Simulation summary

Ta diffusion along the Σ5 (210)[001] symmetric tilt grain boundary in fcc Rh / PBEsol (remark: the same calculation in r2SCAN missed its lab check) / segregation energy from the energetically most favorable site in bulk rhodium (negative if exothermic) -0.12 eV